| Formula | Space group | System | Theory | Remark | ²⁷Al quadrupolar coupling constant [MHz] | net spin within the atom's Voronoi cell [electrons] |
|---|---|---|---|---|---|---|
| wurtzite AlN | P63mc | Hf on Al's site next to Si on Al's site, charge +1, spin 1/2, about C1 symmetry, nucleus: Al with 4 N at 1.86 to 1.89 Å, 3.18 Å from the atom with the most spin | PBEsol on HSE06 geometries | sensitive to the k-mesh | -2.14 | 0.018 |